DFT results

compound, space group, system, theory, remark, result
ordered TaAs₀.₅P₀.₅(010) surface, "Imm2, no. 44", film 5.0 angstroms in thickness, optB88-vdW, doubtful: it includes the strain energy of another functional's geometry, E_surf 2.8 J/m²
N₃Ti₂Zr, "P3̄m1, no. 164", "neutral zirconium vacancy, 24-site supercell, all Δμ = 0 relative to the elemental phases", LAK, doubtful: it includes the strain energy of another functional's geometry, defect formation energy 1.3 eV